[PET-OMAD-S (machine-learned potential)] K3NaMg4Sb4 [I4mm]: transverse speed of sound in a polycrystal = 2.052 km/s, elastic Debye temperature = 218.0 K
[PET-OMAD-S (machine-learned potential)] monoclinic BiSeTeTl [C2/m]: transverse speed of sound in a polycrystal = 1.437 km/s, elastic Debye temperature = 152.1 K
[PBEsol] trigonal GaHSnSr [P3m1], -0.8% equibiaxial strain in (0001): transverse speed of sound in a polycrystal = 2.518 km/s, elastic Debye temperature = 299.9 K
[PET-OMAD-S (machine-learned potential)] Na8S3O [Pm-3m]: transverse speed of sound in a polycrystal = 2.951 km/s, elastic Debye temperature = 356.2 K
[PET-OMAD-S (machine-learned potential)] cubic C4Hf3Zr [Pm-3m]: transverse speed of sound in a polycrystal = 3.674 km/s, elastic Debye temperature = 523.4 K
[PBEsol] InAl2As2Sb [I-4m2]: transverse speed of sound in a polycrystal = 2.609 km/s, elastic Debye temperature = 289.5 K
[PBEsol] trigonal As2B3Sb [P3m1]: transverse speed of sound in a polycrystal = 4.404 km/s, elastic Debye temperature = 584.8 K
[LDA] cubic HI3Li4 [Pm-3m]: transverse speed of sound in a polycrystal = 2.152 km/s, elastic Debye temperature = 252.5 K